Relaxed structures from a DFT study of a vacancy of O at the 180° domain wall on (010) in polar orthorhombic (Pca21) ZrO2

They can include metastable forms and reference structures, such as a clean host or a free molecule. Learned potentials proposed many of the starting structures, and made any amorphous part.

The defect with the wall at one place (O175Zr88), relaxed in r2SCAN+rVV10:
263
Lattice="5.0826 5.2714 0 -5.0826 5.2714 0 0.0003 -0.0006 55.8337" pbc="T T T"
O -1.295 1.569 0.062
O -3.836 6.349 0.062
O 1.247 6.349 0.061
O -1.295 6.841 0.063
Zr 0.012 2.657 1.256
Zr -2.531 5.258 1.256
Zr 2.551 5.258 1.256
Zr 0.012 7.929 1.256
O 1.27 1.638 2.531
O -1.274 3.672 2.531
O -3.815 4.239 2.532
O 1.268 4.239 2.532
O -1.272 6.274 2.533
O 3.811 6.274 2.532
O 1.271 6.909 2.53
O -1.274 8.944 2.531
Zr -2.556 2.654 3.81
Zr 2.527 2.653 3.81
Zr -0.017 5.254 3.81
Zr 5.066 5.254 3.81
O -1.25 1.563 5.002
O -3.791 6.342 5.001
O 1.292 6.342 5.001
O -1.25 6.834 5.002
O 1.37 3.745 5.148
O -1.172 4.16 5.147
O 3.911 4.16 5.147
O 1.37 9.016 5.148
Zr 0.077 2.525 6.291
Zr -2.465 5.379 6.29
Zr 2.618 5.379 6.29
Zr 0.077 7.796 6.291
O 1.81 1.883 7.325
O -0.731 6.018 7.325
O 4.351 6.018 7.325
O 1.81 7.154 7.325
O -0.782 3.397 7.91
O -3.323 4.503 7.91
O 1.76 4.503 7.91
O -0.782 8.669 7.91
Zr -2.523 2.777 8.973
Zr 2.559 2.777 8.973
Zr 0.018 5.124 8.972
Zr 0.018 10.396 8.972
O -1.233 1.435 9.986
O -3.775 6.465 9.985
O 1.308 6.465 9.986
O -1.233 6.707 9.986
O 1.307 3.836 10.334
O -1.235 4.064 10.334
O 3.848 4.064 10.334
O 1.307 9.108 10.334
Zr 0.03 2.478 11.348
Zr -2.512 5.422 11.349
Zr 2.571 5.422 11.349
Zr 0.03 7.75 11.348
O 1.845 1.921 12.356
O -0.696 5.978 12.356
O 4.387 5.978 12.356
O 1.845 7.192 12.357
O -0.696 3.343 13.036
O -3.238 4.556 13.036
O 1.845 4.556 13.036
O -0.696 8.614 13.036
Zr -2.51 2.785 14.046
Zr 2.572 2.785 14.046
Zr 0.031 5.114 14.046
Zr 0.031 10.385 14.046
O -1.232 1.428 15.059
O -3.773 6.47 15.059
O 1.31 6.47 15.059
O -1.231 6.699 15.059
O 1.309 3.828 15.407
O -1.232 4.07 15.407
O 3.851 4.07 15.407
O 1.309 9.1 15.407
Zr 0.021 2.487 16.423
Zr -2.52 5.411 16.423
Zr 2.563 5.411 16.423
Zr 0.021 7.758 16.423
O 1.765 1.867 17.483
O -0.777 6.03 17.483
O 4.306 6.031 17.483
O 1.764 7.138 17.483
O -0.728 3.381 18.068
O -3.269 4.516 18.068
O 1.814 4.516 18.068
O -0.728 8.653 18.068
Zr -2.459 2.739 19.105
Zr 2.624 2.739 19.105
Zr 0.082 5.157 19.105
Zr 0.082 10.429 19.105
O -1.164 1.521 20.246
O -3.705 6.376 20.246
O 1.377 6.376 20.246
O -1.164 6.792 20.245
O 1.296 3.702 20.391
O -1.245 4.194 20.391
O 3.837 4.194 20.39
O 1.296 8.973 20.39
Zr -0.007 2.613 21.586
Zr -2.549 5.283 21.585
Zr 2.533 5.283 21.585
Zr -0.007 7.884 21.585
O 1.278 1.596 22.862
O -1.266 3.63 22.861
O -3.808 4.265 22.859
O 1.275 4.265 22.86
O -1.264 6.299 22.862
O 3.819 6.299 22.863
O 1.277 6.867 22.862
O -1.267 8.901 22.859
Zr -5.06 5.283 24.14
Zr 0.022 5.284 24.14
Zr -2.518 7.882 24.14
Zr 2.564 7.881 24.14
O 1.258 3.702 25.331
O -1.282 4.191 25.332
O 3.8 4.191 25.329
O 1.259 8.973 25.329
O -1.361 1.517 25.479
O -3.902 6.376 25.478
O 1.18 6.375 25.478
O -1.36 6.788 25.476
Zr -0.067 2.739 26.62
Zr -2.609 5.154 26.619
Zr 2.475 5.154 26.62
Zr -0.066 8.009 26.619
O -4.348 4.518 27.647
O -1.805 8.644 27.647
O -1.803 3.376 27.654
O 0.74 4.515 27.654
O 0.789 1.868 28.245
O -1.753 6.025 28.241
O 3.333 6.025 28.243
O 0.792 7.136 28.242
Zr 0.001 0.14 29.302
Zr -0.003 5.411 29.304
Zr -2.545 7.759 29.302
Zr 2.54 7.751 29.302
O 1.247 3.832 30.32
O -1.286 4.057 30.317
O 3.794 4.066 30.299
O 1.253 9.102 30.3
O -1.288 1.42 30.671
O -3.832 6.479 30.674
O 1.248 6.473 30.672
O -1.29 6.691 30.653
Zr -0.013 2.78 31.681
Zr -2.555 5.105 31.669
Zr 2.533 5.109 31.677
Zr -0.019 8.06 31.671
O -4.388 4.567 32.649
O -1.859 8.595 32.641
O -1.845 3.334 32.68
O 0.702 4.554 32.697
O 0.681 1.923 33.409
O -1.821 5.979 33.352
O 3.21 5.977 33.379
O 0.685 7.212 33.386
Zr 0.016 0.138 34.377
Zr -0.025 5.43 34.362
Zr -2.572 7.745 34.362
Zr 2.542 7.733 34.375
O 1.242 3.803 35.399
O 3.778 4.042 35.358
O -1.304 4.064 35.357
O 1.246 9.144 35.355
O -1.23 1.401 35.746
O 1.239 6.488 35.748
O -1.381 6.689 35.773
Zr -2.581 5.138 36.713
Zr 2.53 5.101 36.733
Zr -0.032 8.084 36.727
Zr -0.054 2.832 36.755
O -1.913 3.335 37.712
O 3.227 3.352 37.741
O -4.447 4.615 37.686
O 0.677 4.598 37.74
O 0.707 1.926 38.398
O -1.874 5.971 38.448
O 3.208 5.985 38.437
O 0.653 7.238 38.444
Zr -0.035 0.169 39.426
Zr -0.033 5.449 39.435
Zr -2.562 7.747 39.435
Zr 2.503 7.756 39.435
O 1.233 3.862 40.416
O -1.308 4.056 40.416
O 3.775 4.058 40.422
O 1.23 9.146 40.409
O -1.304 1.422 40.798
O -3.852 6.504 40.795
O 1.235 6.508 40.806
O -1.308 6.694 40.815
Zr -0.03 2.806 41.788
Zr -2.572 5.12 41.789
Zr 2.511 5.117 41.79
Zr -0.029 8.083 41.793
O -1.874 3.343 42.782
O 3.213 3.344 42.788
O -4.412 4.584 42.784
O 0.67 4.583 42.784
O 0.672 1.947 43.495
O -1.873 5.977 43.498
O 3.213 5.98 43.494
O 0.669 7.219 43.498
Zr -0.03 0.171 44.493
Zr -0.03 5.442 44.492
Zr -2.571 7.754 44.493
Zr 2.511 7.755 44.492
O 1.234 3.865 45.48
O -1.307 4.059 45.48
O 3.775 4.06 45.481
O 1.234 9.137 45.48
O -1.307 1.425 45.862
O -3.848 6.5 45.863
O 1.235 6.5 45.862
O -1.307 6.696 45.863
Zr -0.028 2.804 46.853
Zr -2.569 5.119 46.852
Zr 2.513 5.12 46.852
Zr -0.027 8.076 46.852
O -1.858 3.348 47.854
O 3.225 3.348 47.855
O -4.399 4.575 47.855
O 0.683 4.575 47.855
O 0.678 1.941 48.552
O -1.863 5.982 48.552
O 3.22 5.982 48.551
O 0.678 7.212 48.551
Zr -0.036 0.164 49.553
Zr -0.036 5.435 49.553
Zr -2.577 7.759 49.553
Zr 2.506 7.759 49.553
O 1.229 3.85 50.562
O -1.312 4.072 50.562
O 3.771 4.072 50.562
O 1.229 9.121 50.562
O -1.312 1.444 50.915
O -3.853 6.478 50.915
O 1.23 6.478 50.915
O -1.312 6.715 50.915
Zr -0.022 2.788 51.927
Zr -2.564 5.133 51.927
Zr 2.519 5.133 51.927
Zr -0.022 8.059 51.927
O -1.768 3.405 52.986
O -4.309 4.516 52.986
O 0.773 4.516 52.986
O -1.768 8.676 52.986
O 0.725 1.894 53.575
O -1.816 6.026 53.574
O 3.266 6.026 53.574
O 0.725 7.165 53.574
Zr -0.082 0.115 54.61
Zr -0.082 5.387 54.609
Zr -2.622 7.803 54.61
Zr 2.46 7.803 54.61
O -1.376 4.166 55.749
O 3.707 4.166 55.749
O 1.165 9.023 55.75
O 1.166 3.751 55.75

The defect with the wall at one place (O175Zr88), relaxed in r2SCAN+rVV10:
263
Lattice="5.0826 5.2714 0 -5.0826 5.2714 0 0.0003 -0.0006 55.8337" pbc="T T T"
O -1.326 1.567 0.073
O -3.867 6.346 0.075
O 1.215 6.346 0.075
O -1.326 6.838 0.074
Zr -0.02 2.657 1.266
Zr -2.559 5.258 1.267
Zr 2.523 5.258 1.266
Zr -0.02 7.929 1.266
O 1.238 1.64 2.544
O -1.302 3.675 2.543
O -3.843 4.242 2.544
O 1.24 4.242 2.544
O -1.303 6.278 2.544
O 3.78 6.277 2.543
O 1.239 6.912 2.544
O -1.302 8.947 2.544
Zr 2.497 2.659 3.82
Zr -0.043 5.261 3.82
Zr 5.039 5.261 3.821
Zr 2.496 7.931 3.82
O -1.279 1.571 5.012
O -3.82 6.35 5.013
O 1.262 6.351 5.013
O -1.279 6.842 5.014
O 1.343 3.753 5.16
O -1.198 4.169 5.16
O 3.885 4.168 5.161
O 1.343 9.025 5.16
Zr 0.049 2.533 6.3
Zr -2.491 5.389 6.301
Zr 2.591 5.389 6.301
Zr 0.049 7.806 6.301
O 1.784 1.895 7.336
O -0.757 6.029 7.337
O 4.329 6.025 7.332
O 1.787 7.169 7.332
O -0.807 3.408 7.92
O -3.347 4.519 7.925
O 1.736 4.518 7.925
O -0.803 8.677 7.927
Zr -2.553 2.794 8.98
Zr 2.531 2.788 8.985
Zr -0.01 5.133 8.984
Zr -0.01 10.408 8.984
O -1.262 1.444 9.981
O -3.801 6.48 10.002
O 1.277 6.484 9.99
O -1.266 6.714 9.999
O 1.278 3.846 10.348
O -1.264 4.072 10.343
O 3.821 4.07 10.349
O 1.283 9.13 10.355
Zr -0.007 2.48 11.354
Zr -2.535 5.433 11.362
Zr 2.546 5.442 11.353
Zr 0.01 7.76 11.353
O 4.374 5.974 12.344
O 1.848 7.232 12.347
O 1.792 1.919 12.395
O -0.707 5.989 12.355
O -0.734 3.357 13.037
O 1.816 4.589 13.038
O -3.226 4.608 13.093
O -0.676 8.611 13.067
Zr 2.556 2.83 14.032
Zr -2.548 2.81 14.06
Zr -0.027 5.101 14.054
Zr 0.002 10.411 14.073
O -1.196 1.418 15.012
O 1.267 6.486 15.037
O -1.348 6.672 15.039
O 1.262 3.804 15.387
O -1.275 4.04 15.427
O 3.807 4.062 15.428
O 1.258 9.145 15.431
Zr -0.004 2.471 16.423
Zr -2.594 5.409 16.409
Zr 2.531 5.431 16.424
Zr -0.037 7.73 16.411
O 1.833 1.928 17.369
O -0.693 5.969 17.399
O 4.337 5.97 17.424
O 1.832 7.218 17.392
O -3.269 4.572 18.144
O 1.807 4.557 18.095
O -0.731 8.6 18.111
O -0.716 3.318 18.151
Zr -2.569 2.794 19.118
Zr 2.508 2.786 19.107
Zr -0.039 5.102 19.111
Zr -0.032 10.369 19.119
O -1.296 1.404 20.111
O -3.837 6.494 20.09
O 1.248 6.487 20.093
O -1.298 6.676 20.094
O 1.247 3.853 20.477
O -1.3 4.043 20.498
O 3.781 4.035 20.479
O 1.241 9.124 20.497
Zr -0.031 2.47 21.471
Zr -2.577 5.427 21.472
Zr 2.51 5.427 21.47
Zr -0.034 7.734 21.471
O 1.81 1.932 22.465
O -0.733 5.961 22.467
O 4.354 5.96 22.467
O 1.807 7.199 22.469
O -0.728 3.323 23.182
O -3.268 4.568 23.182
O 1.81 4.565 23.177
O -0.731 8.598 23.177
Zr -2.571 2.789 24.174
Zr 2.512 2.79 24.173
Zr -0.03 5.102 24.174
Zr -0.029 10.374 24.174
O -1.293 1.407 25.164
O -3.834 6.486 25.163
O 1.248 6.484 25.164
O -1.293 6.679 25.163
O 1.249 3.849 25.545
O -1.293 4.044 25.546
O 3.79 4.044 25.544
O 1.249 9.119 25.546
Zr -0.03 2.468 26.534
Zr -2.571 5.425 26.534
Zr 2.512 5.425 26.534
Zr -0.03 7.739 26.534
O 1.801 1.924 27.538
O -0.741 5.969 27.538
O 4.342 5.969 27.538
O 1.801 7.195 27.538
O -0.733 3.331 28.235
O -3.274 4.562 28.235
O 1.808 4.562 28.235
O -0.733 8.603 28.234
Zr -2.56 2.785 29.234
Zr 2.523 2.785 29.234
Zr -0.018 5.109 29.234
Zr -0.018 10.38 29.235
O -1.283 1.422 30.245
O -3.825 6.472 30.245
O 1.258 6.472 30.245
O -1.283 6.694 30.245
O 1.259 3.829 30.598
O -1.282 4.066 30.598
O 3.801 4.066 30.598
O 1.259 9.1 30.598
Zr -0.03 2.484 31.608
Zr -2.571 5.411 31.608
Zr 2.511 5.41 31.608
Zr -0.03 7.756 31.608
O 1.716 1.867 32.67
O -0.826 6.029 32.67
O 4.257 6.029 32.67
O 1.716 7.138 32.67
O -0.774 3.379 33.257
O -3.316 4.517 33.257
O 1.767 4.517 33.257
O -0.774 8.65 33.257
Zr -2.508 2.74 34.291
Zr 2.574 2.739 34.291
Zr 0.033 5.157 34.291
Zr 0.033 10.428 34.291
O -1.214 1.52 35.434
O -3.755 6.377 35.433
O 1.328 6.377 35.433
O -1.214 6.792 35.433
O 1.248 3.703 35.579
O -1.293 4.194 35.579
O 3.789 4.194 35.579
O 1.248 8.974 35.579
Zr -0.057 2.614 36.771
Zr -2.598 5.285 36.771
Zr 2.485 5.285 36.771
Zr -0.057 7.885 36.771
O 1.227 1.598 38.049
O -1.313 3.633 38.048
O -3.855 4.268 38.048
O 1.228 4.268 38.048
O -1.315 6.302 38.05
O 3.768 6.302 38.05
O 1.227 6.87 38.05
O -1.313 8.904 38.048
Zr 2.513 2.615 39.325
Zr -0.027 5.287 39.325
Zr 5.055 5.287 39.325
Zr 2.514 7.887 39.326
O 1.209 3.706 40.519
O -1.333 4.198 40.518
O 3.75 4.198 40.518
O 1.209 8.977 40.519
O -1.413 1.524 40.665
O -3.955 6.38 40.664
O 1.128 6.38 40.665
O -1.413 6.795 40.665
Zr -0.118 2.743 41.806
Zr -2.659 5.161 41.806
Zr 2.423 5.161 41.806
Zr -0.118 8.015 41.806
O -1.85 3.385 42.842
O 3.232 3.385 42.842
O 0.691 4.52 42.841
O 0.691 9.792 42.842
O 0.74 1.871 43.427
O -1.801 6.034 43.427
O 3.281 6.034 43.427
O 0.74 7.142 43.427
Zr -0.058 0.144 44.488
Zr -0.058 5.415 44.488
Zr -2.599 7.762 44.488
Zr 2.484 7.762 44.488
O 1.195 3.833 45.502
O -1.346 4.074 45.502
O 3.736 4.074 45.503
O 1.195 9.104 45.502
O -1.346 1.432 45.851
O -3.888 6.475 45.851
O 1.195 6.475 45.851
O -1.346 6.703 45.851
Zr -0.068 2.789 46.864
Zr -2.609 5.118 46.864
Zr 2.474 5.118 46.864
Zr -0.068 8.061 46.864
O -1.882 3.347 47.873
O 3.201 3.347 47.873
O 0.659 4.561 47.873
O 0.659 9.832 47.873
O 0.66 1.925 48.553
O -1.881 5.983 48.553
O 3.201 5.983 48.553
O 0.66 7.197 48.553
Zr -0.066 0.154 49.562
Zr -0.066 5.426 49.562
Zr -2.607 7.754 49.562
Zr 2.475 7.754 49.562
O 1.198 3.84 50.575
O -1.343 4.068 50.575
O 3.739 4.068 50.576
O 1.198 9.112 50.575
O -1.344 1.439 50.924
O -3.885 6.469 50.924
O 1.197 6.469 50.924
O -1.344 6.711 50.924
Zr -0.054 2.781 51.938
Zr -2.595 5.129 51.938
Zr 2.487 5.128 51.938
Zr -0.054 8.052 51.938
O -1.797 3.401 52.999
O -4.338 4.508 52.999
O 0.745 4.508 52.999
O -1.797 8.672 52.999
O 0.697 1.887 53.585
O -1.845 6.022 53.585
O 3.238 6.022 53.585
O 0.696 7.159 53.585
Zr 2.429 2.528 54.62
Zr -0.111 5.383 54.62
Zr 4.971 5.383 54.62
Zr 2.429 7.8 54.62
O 1.136 3.748 55.761
O -1.405 4.164 55.762
O 3.678 4.163 55.763
O 1.136 9.02 55.761

The defect with the wall at one place (O175Zr88), relaxed in r2SCAN+rVV10:
263
Lattice="5.0826 5.2714 0 -5.0826 5.2714 0 0.0003 -0.0006 55.8337" pbc="T T T"
O -1.293 1.567 0.064
O -3.834 6.346 0.063
O 1.248 6.346 0.063
O -1.293 6.838 0.064
Zr 0.014 2.655 1.257
Zr -2.528 5.256 1.257
Zr 2.554 5.256 1.257
Zr 0.014 7.927 1.257
O 1.271 1.636 2.534
O -1.271 3.671 2.533
O -3.812 4.238 2.533
O 1.271 4.238 2.533
O -1.271 6.273 2.534
O 3.812 6.273 2.534
O 1.271 6.908 2.533
O -1.27 8.943 2.533
Zr -2.552 2.652 3.811
Zr 2.531 2.652 3.811
Zr -0.012 5.255 3.811
Zr -0.012 10.526 3.811
O -1.245 1.564 5.003
O -3.786 6.342 5.003
O 1.296 6.342 5.003
O -1.245 6.835 5.004
O 1.376 3.745 5.15
O -1.165 4.161 5.149
O 3.918 4.161 5.149
O 1.376 9.016 5.15
Zr 0.083 2.525 6.292
Zr -2.459 5.38 6.292
Zr 2.624 5.38 6.292
Zr 0.083 7.796 6.292
O 1.816 1.884 7.326
O -0.725 6.019 7.326
O 4.358 6.019 7.326
O 1.816 7.156 7.326
O -0.773 3.398 7.912
O -3.314 4.505 7.912
O 1.768 4.505 7.912
O -0.773 8.669 7.912
Zr -2.516 2.778 8.974
Zr 2.566 2.777 8.974
Zr 0.025 5.125 8.973
Zr 0.025 10.397 8.973
O -1.226 1.436 9.987
O -3.768 6.466 9.987
O 1.315 6.466 9.987
O -1.226 6.707 9.987
O 1.314 3.837 10.336
O -1.227 4.065 10.336
O 3.856 4.065 10.336
O 1.314 9.109 10.336
Zr 0.037 2.479 11.35
Zr -2.504 5.423 11.35
Zr 2.579 5.423 11.35
Zr 0.037 7.751 11.349
O 1.853 1.922 12.358
O -0.688 5.979 12.358
O 4.394 5.979 12.358
O 1.853 7.194 12.358
O -0.688 3.343 13.039
O -3.229 4.557 13.038
O 1.853 4.557 13.038
O -0.688 8.615 13.038
Zr -2.502 2.786 14.048
Zr 2.58 2.786 14.048
Zr 0.039 5.114 14.047
Zr 0.039 10.386 14.047
O -1.224 1.428 15.061
O -3.766 6.472 15.06
O 1.318 6.472 15.06
O -1.224 6.699 15.059
O 1.318 3.83 15.409
O -1.223 4.07 15.409
O 3.859 4.07 15.409
O 1.318 9.101 15.409
Zr 0.029 2.488 16.423
Zr -2.512 5.412 16.423
Zr 2.571 5.412 16.424
Zr 0.029 7.759 16.423
O 1.774 1.868 17.483
O -0.765 6.03 17.482
O 4.315 6.032 17.485
O 1.774 7.139 17.484
O -0.716 3.381 18.072
O -3.257 4.518 18.07
O 1.824 4.518 18.071
O -0.718 8.654 18.068
Zr -2.449 2.738 19.105
Zr 2.632 2.741 19.105
Zr 0.09 5.159 19.106
Zr 0.092 10.429 19.105
O -1.155 1.52 20.25
O -3.697 6.377 20.248
O -1.154 6.791 20.24
O 1.386 6.375 20.251
O 1.306 3.702 20.395
O -1.235 4.193 20.394
O 3.846 4.194 20.39
O 1.305 8.972 20.388
Zr 0 2.614 21.588
Zr -2.541 5.283 21.583
Zr 2.542 5.279 21.588
Zr 0.001 7.881 21.584
O 1.283 1.595 22.868
O -1.258 3.63 22.866
O -3.802 4.265 22.854
O 1.283 4.266 22.866
O -1.254 6.298 22.853
O 3.825 6.298 22.868
O 1.283 6.867 22.869
O -1.262 8.901 22.853
Zr -2.51 2.606 24.14
Zr -5.047 5.283 24.138
Zr 0.026 5.287 24.145
Zr -2.514 7.889 24.138
O 1.262 3.702 25.338
O -1.27 4.183 25.34
O 3.808 4.193 25.319
O 1.266 8.97 25.321
O -1.357 1.516 25.486
O -3.9 6.38 25.491
O 1.182 6.371 25.492
O -1.352 6.784 25.455
Zr -0.063 2.732 26.623
Zr -2.605 5.146 26.615
Zr 2.489 5.15 26.622
Zr -0.067 8.008 26.616
O -4.346 4.521 27.628
O -1.816 8.633 27.616
O -1.799 3.378 27.662
O 0.753 4.503 27.681
O -1.733 6.038 28.217
O 0.755 1.866 28.287
O 3.299 6.029 28.251
O 0.773 7.153 28.259
Zr 0.02 0.12 29.308
Zr -0.025 5.409 29.287
Zr 2.544 7.743 29.302
Zr -2.575 7.761 29.288
O -1.315 4.083 30.307
O 3.766 4.059 30.306
O 1.234 9.117 30.305
O 1.229 3.773 30.352
O -1.239 1.413 30.666
O 1.226 6.467 30.668
O -1.397 6.701 30.696
Zr -0.072 2.826 31.704
Zr -2.593 5.144 31.65
Zr 2.516 5.101 31.675
Zr -0.046 8.075 31.668
O 0.633 9.881 32.63
O -1.918 3.337 32.657
O 3.227 3.354 32.688
O 0.677 4.59 32.688
O 0.71 1.919 33.335
O -1.87 5.975 33.381
O 3.213 5.99 33.368
O 0.657 7.23 33.377
Zr -0.039 0.164 34.365
Zr -0.039 5.446 34.376
Zr -2.567 7.745 34.375
Zr 2.498 7.755 34.375
O 1.228 3.858 35.359
O -1.314 4.055 35.358
O 3.77 4.057 35.364
O 1.224 9.142 35.351
O -1.311 1.419 35.737
O -3.857 6.499 35.735
O 1.229 6.504 35.745
O -1.314 6.692 35.755
Zr -0.036 2.803 36.728
Zr -2.578 5.118 36.73
Zr 2.505 5.115 36.73
Zr -0.035 8.08 36.733
O -1.879 3.34 37.723
O 3.208 3.342 37.729
O -4.417 4.581 37.725
O 0.664 4.58 37.725
O 0.667 1.944 38.436
O -1.877 5.974 38.439
O 3.209 5.977 38.435
O 0.665 7.217 38.438
Zr -0.033 0.17 39.434
Zr -0.034 5.44 39.433
Zr -2.574 7.75 39.434
Zr 2.508 7.751 39.432
O 1.231 3.864 40.419
O -1.31 4.054 40.418
O 3.773 4.055 40.42
O 1.231 9.136 40.418
O -1.31 1.419 40.803
O -3.852 6.5 40.805
O 1.232 6.5 40.804
O -1.31 6.69 40.805
Zr -0.032 2.804 41.791
Zr -2.573 5.115 41.791
Zr 2.509 5.115 41.791
Zr -0.031 8.075 41.791
O -1.872 3.339 42.786
O 3.21 3.339 42.787
O -4.413 4.579 42.787
O 0.669 4.579 42.786
O 0.669 1.943 43.498
O -1.872 5.974 43.497
O 3.211 5.975 43.497
O 0.67 7.215 43.497
Zr -0.031 0.167 44.494
Zr -0.031 5.439 44.494
Zr -2.572 7.75 44.493
Zr 2.51 7.75 44.493
O 1.233 3.862 45.481
O -1.308 4.055 45.482
O 3.775 4.055 45.482
O 1.233 9.133 45.481
O -1.308 1.42 45.864
O -3.849 6.496 45.864
O 1.234 6.496 45.864
O -1.308 6.692 45.864
Zr -0.028 2.801 46.853
Zr -2.57 5.116 46.853
Zr 2.513 5.116 46.853
Zr -0.028 8.072 46.853
O -1.859 3.345 47.856
O 3.224 3.345 47.856
O -4.4 4.571 47.856
O 0.683 4.571 47.856
O 0.677 1.938 48.553
O -1.864 5.978 48.553
O 3.219 5.978 48.553
O 0.677 7.209 48.553
Zr -0.036 0.16 49.554
Zr -0.036 5.432 49.554
Zr -2.577 7.755 49.553
Zr 2.505 7.755 49.553
O 1.229 3.846 50.563
O -1.312 4.069 50.563
O 3.77 4.069 50.563
O 1.229 9.117 50.563
O -1.312 1.441 50.916
O -3.853 6.474 50.916
O 1.23 6.474 50.916
O -1.312 6.712 50.916
Zr -0.022 2.784 51.928
Zr -2.563 5.13 51.928
Zr 2.52 5.13 51.928
Zr -0.022 8.055 51.928
O -1.764 3.403 52.988
O -4.305 4.511 52.988
O 0.777 4.511 52.988
O -1.764 8.674 52.988
O 0.728 1.889 53.574
O -1.813 6.024 53.574
O 3.27 6.024 53.574
O 0.728 7.161 53.574
Zr -0.08 0.113 54.61
Zr -0.08 5.384 54.61
Zr -2.621 7.8 54.61
Zr 2.462 7.8 54.61
O 1.168 3.748 55.751
O -1.373 4.164 55.751
O 3.71 4.164 55.751
O 1.168 9.02 55.751
